Formula & Space group & Case & Method & Remark & Result \\
\hline
ZrBeB(10$\bar{1}$2) & P6$_{3}$/mmc & - & DFT (r2SCAN) & - & work function φ 4.00 eV \\
Ba$_{2}$GeAs$_{2}$(001) & P2$_{1}$/c & - & DFT (r2SCAN) & - & surface energy σ 0.51 J m-2 \\
layered LiMoO2 & R-3m & - & DFT (r2SCAN) & - & modulus of rigidity (G) 111 GPa; Young's modulus of elasticity 276 GPa \\
HoAgTe$_{2}$ & P$\bar{4}$2$_{1}$m & - & hybrid DFT (HSE06) & - & V/N 29.5 Å³/atom \\
Nb2PdSe6 & C2/m & - & r2SCAN+rVV10 & - & V/N 22.2 Å³/atom \\
Y$_{3}$Sn$_{5}$ & Fdd2 & - & DFT (r2SCAN) & - & incompressibility 63 GPa \\
CuGePS & R3m & - & r2SCAN+rVV10 & - & enthalpy of formation -0.29 eV per atom \\
Mg2Sn2AsP3 & C2 & (100) surface & r2SCAN+rVV10 & may be polar & surface energy σ 1.07 J m-2 \\
NaNd(CO3)2 & Pmc21 & - & DFT (r2SCAN) & - & incompressibility 46 GPa \\
ThOSe & P4/nmm & - & DFT (r2SCAN) & - & energy of the next band above the CBM at the same k-point, relative to the CBM 1.15 eV; minimum splitting between the top two valence bands near the VBM 0.00 eV; minimum eigenvalue of the hole effective-mass tensor 0.40 m_e; m$_{h}$* along the heaviest direction 0.86 m_e; splitting between the spin-up and spin-down valence band maxima 0.00 eV; separation ΔE between the top valence band and the next lower band at the hole band edge 0.00 eV \\
Au$_{5}$ZnGa & Cmcm & - & DFT (r2SCAN) & - & incompressibility 128 GPa \\
Al$_{31}$C$_{16}$SbSe$_{8}$S$_{8}$ & P1 & - & r2SCANh & - & theoretical E$_{g}$ 1.17 eV \\
Li$_{16}$Tl$_{15}$CuZn$_{16}$S$_{32}$ & P1 & no spin & r2SCANh & - & V/N 20.9 Å³/atom \\
SrSm$_{2}$S$_{2}$F$_{4}$ & I4/mmm & - & hybrid DFT (HSE06) & 4f levels left out & theoretical E$_{g}$ 2.60 eV \\
BiInO3 & Pna21 & - & NEVPT2 & - & position of the Cr³⁺ ⁴T_2 absorption band 1.88 eV; E(⁴T_1(F)) of Cr³⁺ 2.86 eV \\
Mo$_{27}$N & I4/mmm & no spin & DFT (r2SCAN) & - & V/N 15.4 Å³/atom \\
Cd7SnSi8P16 & I-4 & no spin & r2SCANh & - & enthalpy of formation -0.23 eV per atom \\
AgIn$_{8}$ & I4/mmm & - & DFT-PBEsol & - & incompressibility 49 GPa \\
LiSr$_{2}$NiN$_{2}$ & P4$_{2}$/mnm & - & DFT (r2SCAN) & the magnetic order is undecided & magnetic moment per atom 0.00 Bohr magnetons per atom \\
LaAu$_{3}$Zn$_{2}$ & Cmcm & - & DFT (r2SCAN) & - & V/N 20.2 Å³/atom \\
Bi3AsTe3 & P21/m & (101) surface & r2SCAN+rVV10 & - & valence band maximum below the vacuum level 4.86 eV \\
SrPt$_{2}$Al$_{3}$(11$\bar{3}$) & C2/m & - & the study of adsorption in HSE06 (starting from r2SCAN's structures) & - & ΔE_Cl* (HSE06) -1.91 eV; HSE06 adsorption energy of OH -1.79 eV; HSE06 adsorption energy difference E$_{ads}$(Cl) − E$_{ads}$(OH) -0.122 eV \\
BaSb$_{2}$O$_{6}$(10$\bar{1}$2) & P$\bar{3}$1m & - & DFT (r2SCAN) & - & surface energy σ 0.88 J m-2 \\
Ti$_{3}$SnO$_{8}$ & P2/m & - & DFT (r2SCAN) & - & incompressibility 220 GPa \\